First-principles data

Q: What does PET-OMAD-S (machine-learned potential) give for half-Heusler BiMgLi?
A: The volume per atom is 25.6 Å3/atom.

Q: What does r²SCAN give for hexagonal GaHf4PC2 (P-6m2)?
A: The formation energy is -1.06 eV/atom.

Q: What does PBEsol give for tetragonal Ir2YGeP (I4mm)?
A: The electronic DOS in a window of about ±0.2 eV centered on the Fermi energy is 0.346 states/eV per atom, the polycrystalline shear modulus in the Voigt-Reuss-Hill approximation is 91.32 GPa, the Young's modulus E in the Hill approximation is 235.3 GPa, the elastic stiffness c11 is 319.1 GPa, the elastic stiffness c12 is 130.1 GPa and the elastic stiffness c13 is 118.8 GPa.

Task: estimate the r²SCAN result for orthorhombic NiSbO2 (C2221).
Answer: electronic DOS in a window of about ±0.2 eV centered on the Fermi energy 0.119 states/eV per atom, electron spin polarization in an energy window around EF -70.54 % and maximum site-projected spin moment 1.050 μB

Task: estimate the HSE06 result for rhombohedral LuLi2O6Br (R-3) (at 8 GPa).
Answer: calculated Eg (direct) 3.983 eV

Task: estimate the PBEsol result for orthorhombic Cd2PtAg intermetallic (Pmmm).
Answer: electronic DOS in a window of about ±0.2 eV centered on the Fermi energy 0.325 states/eV per atom, Fermi-surface average of vF 9.633 10⁵ m/s, polycrystalline shear modulus in the Voigt-Reuss-Hill approximation 35.90 GPa, Young's modulus E in the Hill approximation 98.40 GPa, Drude ħω_p (rms average over x, y and z) 7.354 eV and (ρλ)_avg over directions 10.11 10⁻¹⁶ Ω m²

Task: estimate the OFR2 result for rhombohedral Ba2PtSi (barium platinum silicide) (R3m).
Answer: electronic DOS in a window of about ±0.2 eV centered on the Fermi energy 0.757 states/eV per atom and Fermi-surface average of vF 2.742 10⁵ m/s

Task: estimate the r²SCAN result for LaAuGa3 (I4mm).
Answer: formation energy -0.73 eV/atom

Q: What does PET-OMat-S (machine-learned potential) give for monoclinic Nb2Ni3Pt intermetallic (C2)?
A: The volume per atom is 14.0 Å3/atom.

Task: estimate the r2SCAN+rVV10 result for tetragonal PdCu2Al3 intermetallic (P4/mmm).
Answer: volume per atom 13.3 Å3/atom

Q: What does mBEEF give for trigonal MgZn5O6 (magnesium zinc oxide) (P-3m1) (-0.5% uniaxial strain along [0001])?
A: The calculated Eg (direct) is 1.962 eV.

Task: estimate the WC result for tetragonal InBN2 (P-4m2) (-1.5% uniaxial strain along [001]).
Answer: calculated Eg (direct) 0.870 eV

Q: What does r²SCAN give for tetragonal SrCuCl4 (strontium copper chloride) (I4/mcm) (remark: not the ground state; without LO-TO splitting)?
A: The highest phonon wavenumber at q = 0 (without LO–TO splitting) is 290 cm⁻¹.

Task: estimate the optB88-vdW result for orthorhombic Ba2F5 (barium fluoride) (Ibam).
Answer: calculated energy band gap 0.00 eV

Q: What does r2SCAN+rVV10+SOC give for Rb2PbF2Cl2 (I4/mmm)?
A: The mh* (harmonic average over directions) is 0.597 m_0.

Q: What does PBEsol give for orthorhombic Sc2Ga3AlN6 (scandium gallium aluminum nitride) (Cmmm)?
A: The formation energy is -0.89 eV/atom.

Q: What does r²SCAN give for monoclinic Hg3Se2S (Cm)?
A: The largest normal-mode wavenumber at the simulation cell's Brillouin-zone center is 253.5 cm⁻¹.

Task: estimate the PBEsol result for tetragonal LaPtAlSi2 (lanthanum platinum aluminum silicide) (I4mm).
Answer: volume per atom 18.7 Å3/atom

Task: estimate the PET-OMat-S (machine-learned potential) result for YCuZn5 (P4/mmm).
Answer: polycrystalline shear modulus in the Voigt-Reuss-Hill approximation 32.08 GPa, Young's modulus E in the Hill approximation 83.39 GPa, elastic stiffness c11 111.2 GPa, elastic stiffness c12 36.85 GPa, elastic stiffness c13 57.33 GPa and elastic stiffness c33 100.4 GPa

Task: estimate the PET-MAD-S 1.6 (machine-learned potential) result for monoclinic HfNbTi2N2 (hafnium niobium titanium nitride) (Pm).
Answer: polycrystalline shear modulus in the Voigt-Reuss-Hill approximation 110.5 GPa, Young's modulus E in the Hill approximation 276.8 GPa, Poisson's ratio (Voigt–Reuss–Hill average) 0.253, longitudinal sound velocity vl (polycrystalline) 6.356 km/s, vt (polycrystal) 3.657 km/s and Debye temperature from elastic constants 511.2 K

Q: What does PBEsol give for ZnGeN2 (R-3m) (+1% biaxial strain in the (10-10) plane)?
A: The E_strained − E_unstrained is 2.161 meV atom⁻¹ and the average in-plane normal stress (+ tensile, − compressive) is 4.235 GPa.

Task: estimate the r²SCAN result for Fe2P-type Pd2Ge (+1% biaxial strain in the (0001) plane).
Answer: volume per atom 15.1 Å3/atom

Q: What does rSCAN give for tetragonal K2TeBr4 (I4/mmm)?
A: The volume per atom is 36.0 Å3/atom.

Q: What does PET-OMAD-S (machine-learned potential) give for tetragonal SrLa3Zn2 intermetallic (P4/mmm)?
A: The lowest Γ-point phonon frequency excluding acoustic modes (imaginary reported as negative) is 49.54 cm⁻¹.

Task: estimate the PBEsol result for rhombohedral YLi2O6I (R-3).
Answer: polycrystalline shear modulus in the Voigt-Reuss-Hill approximation 64.68 GPa, Young's modulus E in the Hill approximation 162.4 GPa, elastic stiffness c11 197.8 GPa, elastic stiffness c12 51.27 GPa and elastic stiffness c13 78.42 GPa

Q: What does PBEsol give for Pd6Pt2Ag (Immm)?
A: The electronic DOS in a window of about ±0.4 eV centered on the Fermi energy is 1.515 states/eV per atom, the polycrystalline shear modulus in the Voigt-Reuss-Hill approximation is 66.28 GPa, the Young's modulus E in the Hill approximation is 180.0 GPa, the largest normal-mode wavenumber at the simulation cell's Brillouin-zone center is 199.5 cm⁻¹, the formation energy referenced to the I4/mmm phases of Pt8Ag and Pd8Ag is -17.50 meV atom⁻¹ and the Poisson's ratio (Voigt–Reuss–Hill average) is 0.358.

Q: What does HISS give for tetragonal LaHfCu2 intermetallic (P4/mmm)?
A: The B0 is 82 GPa.

Task: estimate the r²SCAN result for Ti4RhCu (Cmmm).
Answer: electronic DOS in a window of about ±0.2 eV centered on the Fermi energy 0.504 states/eV per atom

Task: estimate the HSE06 result for monoclinic ordered CsAcSe0.5S1.5 (Pm) (+1.6% uniaxial strain along [100], other dimensions held).
Answer: calculated Eg (direct) 3.439 eV

Q: What does HSE06 give for orthorhombic Ti2Rh2Co3Ni intermetallic (Fmmm) (remark: without LO-TO splitting)?
A: The highest phonon wavenumber at q = 0 (without LO–TO splitting) is 309 cm⁻¹.

Task: estimate the PBEsol result for hexagonal CaNaCO3F (P-6m2).
Answer: formation energy -2.43 eV/atom

Q: What does r²SCAN give for hexagonal Mg3Ir2RhSn3 intermetallic (P-62m) (on the lattice of Mg3Ir2RhGa3)?
A: The ρ(300 K) is 12.8 μΩ cm.